Calculated properties

crystal  symmetry  system  functional  remark  surface energy per unit area [J/m2]
hexagonal IrNi₅(101̄0) surface  P6̄2m  11.3 Å thick  HSE03  doubtful: it includes the strain energy of another functional's geometry  1.49
monoclinic Ca₄IrCu(001) surface  C2/c  5.3 Å thick  HISS  doubtful: it includes the strain energy of another functional's geometry  0.41
Cr2AlC  R3m  (11-20) surface, 5.6 Å film  r²SCAN  doubtful  2.12
Ga3P2As  C2/m  (001) surface, 10.0 Å film  HISS+SOC  doubtful: it includes the strain energy of another functional's geometry  1.30
Y3Cu2Al  P4/mmm  (110) surface, 9.7 Å film  PBEsol  -  1.21
cubic MgRuCoGe(110) surface  F4̄3m  10.4 Å thick  PBEsol  -  1.75
D019 Fe₃Ga(101̄0) surface  P6₃/mmc  8.8 Å thick  MACE-MPA-0 (machine-learned potential)  -  1.63
Ti5TaN6  C2/m  (010) surface, 4.5 Å film  HSE06  doubtful: it includes the strain energy of another functional's geometry  2.84
cubic Co₃Al(110) surface  Fm3̄m  4.0 Å thick  PBEsol  -  2.30
orthorhombic TaRhP(010) surface  Pnma  3.7 Å thick  PBEsol  -  2.37
orthorhombic ZrInSn(001) surface  Cmcm  4.2 Å thick  r2SCAN+SOC  doubtful: it includes the strain energy of another functional's geometry  1.05
In2MnZr2S6  C2/m  (010) surface, 10.9 Å film  HISS  not the ground state; doubtful: it includes the strain energy of another functional's geometry  0.78
Sc3NO3  P21/m  (010) surface, 4.7 Å film  PBEsol  -  1.85
cubic Ca₂AuBi(110) surface  Fm3̄m  10.6 Å thick  HSE12  doubtful: it includes the strain energy of another functional's geometry  0.60
tetragonal NiAgCu₂(100) surface  I4/mmm  3.7 Å thick  PET-OMat-S (machine-learned potential)  -  1.30
tetragonal Pd₂Au₂Al(101) surface  I4/mmm  8.6 Å thick  HISS  doubtful: it includes the strain energy of another functional's geometry  1.46
tetragonal Nb₂Rh₃Zn(110) surface  P4/mmm  6.1 Å thick  SevenNet-l3i5 (machine-learned potential)  -  1.61
orthorhombic ordered InP₀.₅Sb₀.₅(010) surface  Ima2  11.0 Å thick  r²SCAN  -  0.46
orthorhombic V₂MoSi(110) surface  Ama2  5.8 Å thick  PBEsol  -  3.01
orthorhombic MnFe₂Ga(010) surface  Immm  4.0 Å thick  HISS  doubtful: it includes the strain energy of another functional's geometry  1.22
monoclinic AuAlS₂(110) surface  P2/c  6.3 Å thick  r²SCAN  -  0.41
trigonal Ca₂RuZn₆(0001) surface  P3̄m1  5.8 Å thick  SG4  doubtful: it includes the strain energy of another functional's geometry  0.99
orthorhombic GaAl₄AsSb₄(010) surface  Imm2  10.7 Å thick  PET-OMat-S (machine-learned potential)  -  0.57
monoclinic Rb₃As₂(110) surface  C2/c  6.3 Å thick  MACE-MPA-0 (machine-learned potential)  -  0.09
tetragonal PrCu₂Ge₂(100) surface  I4/mmm  4.1 Å thick  PBEsol+U  -  1.45
Mg5Se4Te  I-4m2  (100) surface, 4.3 Å film  PBEsol  -  0.40
monoclinic BaAgF₆(010) surface  C2/m  7.7 Å thick  PBEsol  -  0.15
CoCu4  R-3m  (0001) surface, 10.3 Å film  PBEsol  -  1.61
InGa3AsSb3  R3m  (11-20) surface, 8.6 Å film  r²SCAN  -  0.45
orthorhombic BaMgH₄(110) surface  Cmcm  7.9 Å thick  PET-OMAD-S (machine-learned potential)  -  0.57
SrAu3  R-3m  (11-20) surface, 4.7 Å film  PBEsol  -  0.83
monoclinic Ta₆Ru₅Rh(100) surface  C2/m  12.5 Å thick  HSE06  doubtful: it includes the strain energy of another functional's geometry  3.20